Q: What does PBEsol ΔSCF on HSE06 geometries give for a Zr atom (bonded to 6 O at 2.04 to 2.25 Å; 2.3 Å from the defect's centre; 1.0 Å into the orthorhombic Hf0.5Zr0.5O2 from the interface) at an O vacancy (charge -1; spin moment 1 μB; 0.3 Å into the orthorhombic Hf0.5Zr0.5O2 from the interface) in a stack of Hf0.5Zr0.5O2 (orthorhombic, (100) orientation) on SiO2 (amorphous) (remark: atoms' shifts narrowly missed their lab check; one small model of the interface; the alloy is an ordered stand-in; the mean of any spin-split line; includes a move of the unpaired electrons, which photoemission may not show)?
A: The Zr 3d binding energy shift with respect to the same atom without the defect is -1.51 eV.

Q: What does PBEsol ΔSCF on r2SCAN geometries give for Mg on Zr's site in monoclinic ZrO2 (space group P21/c) (charge 0, atom: Zr with 6 O at 2.06 to 2.23 Å, 3.7 Å from the defect) (remark: such values missed their lab check, which had only other elements)?
A: The Zr 3d XPS chemical shift relative to the defect-free host is 0.03 eV.

Q: What does r2SCAN ΔSCF give for F on O's site next to N on O's site in HfZrO4 (space group Pc) (polar orthorhombic phase, Hf and Zr in alternate (001) planes, charge +2, on the O site with 2 Hf at 2.04 to 2.13 Å and 1 Zr at 2.17 Å and the O site with 2 Zr at 2.04 to 2.16 Å and 1 Hf at 2.13 Å, atom: Zr with 5 O at 2.04 to 2.12 Å, 1 N at 2.17 Å and 1 F at 2.38 Å, 2.2 Å from the defect) (remark: such values missed their lab check, which had only other elements)?
A: The Zr 3d XPS chemical shift relative to the defect-free host is 0.11 eV, the Zr 3d initial-state CLS vs. defect-free bulk is 0.10 eV and the screening contribution to the Zr 3d binding-energy shift with respect to the pristine crystal is 0.01 eV.